SrAu2Al (Pnma) by DFT-r2SCAN => density of states at the Fermi level with spin-orbit coupling 0.38 per eV per atom
CaIr2Zn2B (P4/mmm) by DFT-r2SCAN => density of states at the Fermi level with spin-orbit coupling 0.32 per eV per atom, binding energy per atom relative to free atoms (SOC included) 4.50 eV per atom
ErHg3 (P6_3/mmc, no. 194) by DFT-r2SCAN => density of states at the Fermi level with spin-orbit coupling 0.48 per eV per atom
U3Ni5Al19 (Cmcm) by DFT-r2SCAN => density of states at the Fermi level with spin-orbit coupling 0.37 per eV per atom
Hf2TaIr (P4/mmm, no. 123) by DFT-r2SCAN => density of states at the Fermi level with spin-orbit coupling 0.78 per eV per atom, binding energy per atom relative to free atoms (SOC included) 6.99 eV per atom
Zr3AsTe3 (P2_1/m, no. 11) by r2SCAN+rVV10 => density of states at the Fermi level with spin-orbit coupling 0.46 per eV per atom
Pd6Au5As (Immm, no. 71) by DFT-r2SCAN => density of states at the Fermi level with spin-orbit coupling 0.29 per eV per atom
SrLa3Y2Te6 (C2/m, no. 12) by r2SCAN+rVV10 => density of states at the Fermi level with spin-orbit coupling 0.61 per eV per atom
Ba2Te2Se5 (Imma) by r2SCAN+rVV10 => density of states at the Fermi level with spin-orbit coupling 0.22 per eV per atom
Sr3In2Sn2 (Immm, no. 71) by DFT-r2SCAN => density of states at the Fermi level with spin-orbit coupling 0.27 per eV per atom
MnIrAl2 (I4/mmm) by DFT-r2SCAN => density of states at the Fermi level with spin-orbit coupling 0.34 per eV per atom, binding energy per atom relative to free atoms (SOC included) 4.90 eV per atom
Ca3La2YTe6 (C2/m) by r2SCAN+rVV10 => density of states at the Fermi level with spin-orbit coupling 0.43 per eV per atom